According to ωB97M-V/SMD//B3LYP-D4, acid hydrolysis of the Si–O bond in the SiO2 cluster model SiF3-OSi(OH)3 by aqueous H3O⁺ (1 further explicit water, etchant at 1 mol/L, associative path) (remark: this method missed its lab check; the change with temperature is unreliable; a lower path may exist; with so few waters the barrier may be far off) has a maximum Gibbs energy rise from the reactants or any minimum to a later transition state at 80 °C of 113.2 kJ/mol, a lg(k/s⁻¹) per bond from Eyring theory at 80 °C and c(etchant) = 1 mol/L of -3.9, a maximum Gibbs energy rise from the reactants or any minimum to a later transition state at 160 °C of 127.3 kJ/mol and a lg(k/s⁻¹) per bond from Eyring theory at 160 °C and c(etchant) = 1 mol/L of -2.4.